Simulation summary

Q: What does DFT (r2SCAN) give for Mg6Cu2Zn in Immm?
A: The reflectivity (450 nm) is 84 %, the reflectivity (550 nm) is 85 %, the reflectivity (633 nm) is 85 % and the reflectivity (650 nm) is 85 %.

Q: What does DFT (r2SCAN) give for Mo2Zn9Al3 in P-3m1?
A: The reflectivity (450 nm) is 50 %, the reflectivity (550 nm) is 42 %, the reflectivity (633 nm) is 40 % and the reflectivity (650 nm) is 40 %.

Q: What does DFT (r2SCAN) give for CaLa2Ni4In2 in C2/m?
A: The reflectivity (450 nm) is 52 %, the reflectivity (550 nm) is 54 %, the reflectivity (633 nm) is 54 % and the reflectivity (650 nm) is 54 %.

Task: estimate the DFT (r2SCAN) result for CaAuZn in Imm2.
Answer: reflectivity (450 nm) 67 %, reflectivity (550 nm) 62 %, reflectivity (633 nm) 60 % and reflectivity (650 nm) 60 %

Task: estimate the DFT (r2SCAN) result for MnFe3 in Imm2.
Answer: reflectivity (450 nm) 51 %, reflectivity (550 nm) 53 %, reflectivity (633 nm) 53 % and reflectivity (650 nm) 53 %

Q: What does DFT (r2SCAN) give for ordered YIn0.5Al0.5 in P4/mmm?
A: The reflectivity (450 nm) is 61 %, the reflectivity (550 nm) is 61 %, the reflectivity (633 nm) is 62 % and the reflectivity (650 nm) is 62 %.

Q: What does DFT (r2SCAN) give for Hf3Cu4Ge2 in P-62m?
A: The reflectivity (450 nm) is 51 %, the reflectivity (550 nm) is 50 %, the reflectivity (633 nm) is 49 % and the reflectivity (650 nm) is 49 %.

Q: What does DFT (r2SCAN) give for HfPtGa2 in Cmcm?
A: The reflectivity (450 nm) is 53 %, the reflectivity (550 nm) is 52 %, the reflectivity (633 nm) is 53 % and the reflectivity (650 nm) is 55 %.

Task: estimate the DFT (r2SCAN) result for Ni9CuGa2 in P4/mmm.
Answer: reflectivity (450 nm) 62 %, reflectivity (550 nm) 65 %, reflectivity (633 nm) 65 % and reflectivity (650 nm) 65 %

Task: estimate the DFT (r2SCAN) result for Ti2SiN in P63/mmc.
Answer: reflectivity (450 nm) 50 %, reflectivity (550 nm) 53 %, reflectivity (633 nm) 49 % and reflectivity (650 nm) 49 %

Task: estimate the DFT (r2SCAN) result for LiZrP in I4/mmm.
Answer: reflectivity (450 nm) 39 %, reflectivity (550 nm) 46 %, reflectivity (633 nm) 47 % and reflectivity (650 nm) 49 %

Q: What does DFT (r2SCAN) give for BaTl2 in P63/mmc?
A: The reflectivity (450 nm) is 54 %, the reflectivity (550 nm) is 63 %, the reflectivity (633 nm) is 68 % and the reflectivity (650 nm) is 68 %.

Task: estimate the DFT (r2SCAN) result for Ca5PdAu2 in Pbam.
Answer: reflectivity (450 nm) 58 %, reflectivity (550 nm) 67 %, reflectivity (633 nm) 70 % and reflectivity (650 nm) 70 %

Q: What does DFT (r2SCAN) give for Ba2C in P4/mmm?
A: The reflectivity (450 nm) is 31 %, the reflectivity (550 nm) is 34 %, the reflectivity (633 nm) is 44 % and the reflectivity (650 nm) is 45 %.

Task: estimate the DFT (r2SCAN) result for CaYB12 in Fm-3m.
Answer: reflectivity (450 nm) 28 %, reflectivity (550 nm) 21 %, reflectivity (633 nm) 13 % and reflectivity (650 nm) 12 %

Task: estimate the DFT (r2SCAN) result for Ca2RhCuN in P4/mmm.
Answer: reflectivity (450 nm) 55 %, reflectivity (550 nm) 58 %, reflectivity (633 nm) 60 % and reflectivity (650 nm) 60 %

Task: estimate the DFT (r2SCAN) result for Sc4Rh2Ag in R-3m.
Answer: reflectivity (450 nm) 37 %, reflectivity (550 nm) 41 %, reflectivity (633 nm) 53 % and reflectivity (650 nm) 55 %

Task: estimate the DFT (r2SCAN) result for CaRh2Ga3 in P6/mmm.
Answer: reflectivity (450 nm) 43 %, reflectivity (550 nm) 54 %, reflectivity (633 nm) 62 % and reflectivity (650 nm) 63 %

Q: What does DFT (r2SCAN) give for HfFeNi4 in F-43m?
A: The reflectivity (450 nm) is 50 %, the reflectivity (550 nm) is 62 %, the reflectivity (633 nm) is 69 % and the reflectivity (650 nm) is 69 %.

Task: estimate the DFT (r2SCAN) result for LaPd2In in P63/mmc.
Answer: reflectivity (450 nm) 37 %, reflectivity (550 nm) 32 %, reflectivity (633 nm) 55 % and reflectivity (650 nm) 59 %

Q: What does DFT (r2SCAN) give for Zr2NiGe in P21/m?
A: The reflectivity (450 nm) is 43 %, the reflectivity (550 nm) is 43 %, the reflectivity (633 nm) is 49 % and the reflectivity (650 nm) is 49 %.

Q: What does DFT (r2SCAN) give for TaFeRuPt in Pmmm?
A: The reflectivity (450 nm) is 63 %, the reflectivity (550 nm) is 59 %, the reflectivity (633 nm) is 58 % and the reflectivity (650 nm) is 57 %.

Task: estimate the DFT (r2SCAN) result for YAuZn4 in P-6m2.
Answer: reflectivity (450 nm) 53 %, reflectivity (550 nm) 50 %, reflectivity (633 nm) 56 % and reflectivity (650 nm) 56 %

Q: What does r2SCAN+rVV10 give for Ni5AlTe2 in I4/mmm?
A: The reflectivity (450 nm) is 58 %, the reflectivity (550 nm) is 61 %, the reflectivity (633 nm) is 61 % and the reflectivity (650 nm) is 61 %.

Q: What does DFT (r2SCAN) give for Ta3Sn in P4/mmm?
A: The reflectivity (450 nm) is 53 %, the reflectivity (550 nm) is 52 %, the reflectivity (633 nm) is 54 % and the reflectivity (650 nm) is 54 %.

Task: estimate the DFT (r2SCAN) result for Sr2IrPdAl4 in Amm2.
Answer: reflectivity (450 nm) 36 %, reflectivity (550 nm) 49 %, reflectivity (633 nm) 59 % and reflectivity (650 nm) 61 %

Task: estimate the DFT (r2SCAN) result for Ca3Zn2In9 in Immm.
Answer: reflectivity (450 nm) 71 %, reflectivity (550 nm) 68 %, reflectivity (633 nm) 66 % and reflectivity (650 nm) 66 %

Task: estimate the DFT (r2SCAN) result for Sc2MgN in Cmcm.
Answer: reflectivity (450 nm) 45 %, reflectivity (550 nm) 46 %, reflectivity (633 nm) 53 % and reflectivity (650 nm) 54 %

Q: What does DFT (r2SCAN) give for ZrNb2Ga in Cmcm?
A: The reflectivity (450 nm) is 49 %, the reflectivity (550 nm) is 58 %, the reflectivity (633 nm) is 59 % and the reflectivity (650 nm) is 59 %.

Task: estimate the DFT (r2SCAN) result for ZrNiB4 in Pbam.
Answer: reflectivity (450 nm) 39 %, reflectivity (550 nm) 44 %, reflectivity (633 nm) 47 % and reflectivity (650 nm) 47 %

Task: estimate the DFT (r2SCAN) result for ZrFeSi in P4/nmm.
Answer: reflectivity (450 nm) 42 %, reflectivity (550 nm) 51 %, reflectivity (633 nm) 54 % and reflectivity (650 nm) 54 %

Q: What does DFT (r2SCAN) give for LaPdCuAl5 in Imm2?
A: The reflectivity (450 nm) is 60 %, the reflectivity (550 nm) is 62 %, the reflectivity (633 nm) is 60 % and the reflectivity (650 nm) is 60 %.